Calculated properties

Q: What does r2SCAN meta-GGA give for WC-type HfS (face: (0 0 1), rich: S)?
A: The minimum surface energy among (001) terminations at the S-rich end of the chemical potential range is 0.87 J m-2 and the work function Φ of the lowest-energy (001) surface termination at the S-rich limit is 5.71 eV.